Computed values

| compound | space group | system | theory | remark | result |
|---|---|---|---|---|---|
| the reaction cyclo[CH2CH2CH2CH2CH2CH2CH2CH]* → cyclo[CH2CH2CH2CH2CH2CH2CHCH]* + H* on Cu(111) | - | - | harmonic transition-state theory on rev-vdW-DF2 | this method missed its lab check on barriers | decadic logarithm of the forward rate coefficient in s⁻¹ at 200 °C 8.7; decadic logarithm of the forward rate coefficient in s⁻¹ at 300 °C 9.5; decadic logarithm of the forward rate coefficient in s⁻¹ at 400 °C 10.1; 300 °C reverse rate constant per site at unit coverages, log10(k/s⁻¹) 6.1 |
| one N atom replacing one O atom in a-InGaZnO₄ at a reduced density of 4.75 g/cm³ | - | mean over sites | HISS | a learned potential made the glass; not checked against measurements, and a related check on crystals missed; the sites that gave a value needn't be typical | energy of the oxygen vacancy filling reaction with half a molecule of N₂ (defect charge +2 unfilled and -1 filled, Fermi level at the conduction band minimum, negative if favoured) -1.46 eV |
| wurtzite GaN | P63mc | Mn on Ga's site next to a vacancy of Ga, net spin 1 μB at charge +2 and 2 μB at charge +1 | DD-r2SCAN | the spin is unsure; may be a broken-symmetry spin state | mass-weighted structural difference ΔQ = (Σ mi ΔR_i²)^½ between charge states +2 and +1 1.97 amu^½ Å; peak atomic displacement for the +2/+1 charge-state pair 0.18 Å |
| dissociation of adsorbed C₂H₅ into C₂H₄* and H* on Al-terminated Al₃Ti(110) | - | - | rev-vdW-DF2 | - | stretched C-H bond length in the TS geometry (bond breaking) 1.63 Å; ν‡ (magnitude of the imaginary frequency, fixed slab) 811 cm⁻¹; q_Bader(ads) at the TS -0.80 e; ZPE(TS) − ZPE(reactant state) -0.18 eV |
| amorphous mixed oxide of indium, gallium and zinc in the atomic proportions 3:1:2 | - | O atom (of a hydroxyl; neighbours In at 2.20 Å (which has 6 O), In at 2.20 Å (4 O), In at 2.25 Å (6 O); H at 0.999 Å; 1.0 Å from the defect) at an O vacancy holding two H (charge +2; as one H on metal and a hydroxyl; the missing O was bonded to 2 In, 1 Ga and 1 Zn; nearest metals In at 2.0 Å, In at 2.2 Å, Ga at 2.2 Å, Zn at 2.9 Å and Ga at 3.4 Å) | DFT (r2SCAN) | such values missed their lab check; a learned potential made the glass | electric quadrupole coupling constant C_Q of the O-17 nucleus -4.44 MHz; EFG tensor asymmetry 0.54 |
| CH3CH adsorbed on Ir(111) | - | - | rev-vdW-DF2 | - | q_Bader(ads) -0.13 e; work function shift on adsorption at 1 adsorbate per 1.03 nm² -0.51 eV; highest-frequency harmonic mode of the adsorbate 2973 cm⁻¹ |
| first transition state in the aqueous oxidation of the Si-Ge bond of SiH-Ge at a corner of a ten-atom cage cut from silicon and capped with H, as on a (111) face, with Si elsewhere (a cluster model of SiGe) by H2O2 | - | 3 further explicit waters, etchant at 1 mol/L, multistep oxidation; at this point: Si-O forms and 2 H transfers | B3LYP-D4/C-PCM | - | silicon–germanium separation along the bond to the leaving group 2.569 Å; magnitude of the imaginary vibrational frequency 510 cm⁻¹; silicon–oxygen separation along the forming bond 1.963 Å; ∠(forming bond, bond to LG) 176 ° |
| wurtzite zinc(II) oxide | #186 | Al-vacancy pair (Al_Zn–V_Zn), charge 0, spin 1/2, about C1 symmetry, nucleus: O with 4 Zn at 1.96 to 1.99 Å, 3.0 Å from the atom with the most spin | PBEsol on HSE06 geometries | - | isotropic hyperfine interaction with the oxygen-17 nucleus -1.47 MHz; b(¹⁷O) in A∥ = a + 2b -7.04 MHz; ¹⁷O nuclear quadrupole coupling e²Qq/h -0.52 MHz; spin density integrated over the atom's Voronoi cell 0.042 electrons |